Simulation summary

CaSr₃Se₈ (P2), +1.6% uniaxial strain along [001] / r2SCAN / lowest optical phonon at the zone centre (negative if imaginary): 53.57 cm⁻¹
Mg₂Hg₂Se₃Te (P4̄m2), +1.6% biaxial strain in the (100) plane / r2SCAN / lowest optical phonon at the zone centre (negative if imaginary): 12.98 cm⁻¹
Sn₂ZrGeO₈ (I4̄) / PBEsol0 / lowest optical phonon at the zone centre (negative if imaginary): 65.38 cm⁻¹
ScRhPt2 (P4/mmm), -1% uniaxial strain along [100] / r2SCAN / lowest optical phonon at the zone centre (negative if imaginary): 117.8 cm⁻¹
Pt₂Ge₃S₂Se₃ (R3m), at 0.5 GPa / PBEsol / lowest optical phonon at the zone centre (negative if imaginary): -47.82 cm⁻¹
Zn₅Se₃Te₂ (Imm2) / r2SCAN / lowest optical phonon at the zone centre (negative if imaginary): 46.77 cm⁻¹
CdBa₃O₄ (Cmmm) / MACE-MPA-0 (machine-learned potential) / lowest optical phonon at the zone centre (negative if imaginary): -108.5 cm⁻¹
trilithium niobate (Li₃NbO₄) (I4/mmm), +1.5% biaxial strain in the (110) plane / r2SCAN / lowest optical phonon at the zone centre (negative if imaginary): -171.6 cm⁻¹ / mean electronic relative permittivity: 4.484 / long-wavelength refractive index (mean over directions): 2.118
Sb3Te2 (R-3m) / r2SCAN / lowest optical phonon at the zone centre (negative if imaginary): 30.86 cm⁻¹
MgCd3S2Se2 (R3m), on the lattice of MgPb3S2Se2 / MACE-MPA-0 (machine-learned potential) / lowest optical phonon at the zone centre (negative if imaginary): -49.73 cm⁻¹
platinum monoboride (PtB) (Cmcm), on the lattice of NiB / PBEsol / lowest optical phonon at the zone centre (negative if imaginary): 190.6 cm⁻¹
CdNaP (F4̄3m) / PET-MAD-S 1.6 (machine-learned potential) / lowest optical phonon at the zone centre (negative if imaginary): 158.2 cm⁻¹